DFT results

orthorhombic palladium monosilicide [No. 62], freestanding 0.61-nm-thick (001)-oriented thin film, 8 atomic layers, both faces Si-terminated and cut 0.73 Å above the next Pd layer by RPBE on rescaled r2SCAN geometries (remark: not checked against measurements) -> formation energy per atom relative to the parent bulk crystal at 0 K 0.406 eV atom⁻¹, energy relative to bulk, normalised to the nominal surface area (T = 0 K) 1.32 J m-2
tetragonal Al3Hf [No. 139], free-standing [100] NW (diameter 0.47 nm), D022 structure, 4 atoms per repeat, as Al3Hf by PBEsol on rescaled r2SCAN geometries (remark: not checked against measurements) -> formation energy per atom relative to the parent bulk crystal at 0 K 1.932 eV atom⁻¹, energy relative to bulk, normalised to the nominal surface area (T = 0 K) 2.14 J m-2
tetragonal Ru2Al3 [No. 139], freestanding 0.36-nm-thick (101)-oriented thin film, 6 atomic layers, both faces Al-terminated and cut 0.58 Å above the next Al layer by r²SCAN (remark: not checked against measurements; partly reconstructed from the ideal cut) -> energy per atom relative to the bulk crystal at 0 K (excess atoms referenced to Al metal) 0.820 eV atom⁻¹, nominal-area surface energy γ (0 K, excess atoms at the chemical potential of bulk Al metal) 1.75 J m-2
tetragonal ditantalum silicide [No. 140], freestanding 0.78-nm-thick (101)-oriented thin film, 12 atomic layers, both faces Ta-terminated and cut 0.34 Å above the next Si layer by RPBE on rescaled r2SCAN geometries (remark: not checked against measurements) -> formation energy per atom relative to the parent bulk crystal at 0 K 0.626 eV atom⁻¹, energy relative to bulk, normalised to the nominal surface area (T = 0 K) 2.40 J m-2
Os2Al3 [I4/mmm], free-standing 1.34 nm diameter [100] nanowire, 32 atoms per repeat, as Al19Os13 by RPBE on rescaled r2SCAN geometries (remark: not checked against measurements) -> energy per atom relative to the bulk crystal at 0 K (excess atoms referenced to Os metal) 0.576 eV atom⁻¹, nominal-area surface energy γ (0 K, excess atoms at the chemical potential of bulk Os metal) 2.21 J m-2
cubic hafnium mononitride [No. 225], freestanding 0.64-nm-thick (110)-oriented thin film, 4 atomic layers by RPBE on rescaled r2SCAN geometries (remark: not checked against measurements) -> formation energy per atom relative to the parent bulk crystal at 0 K 0.560 eV atom⁻¹, energy relative to bulk, normalised to the nominal surface area (T = 0 K) 2.44 J m-2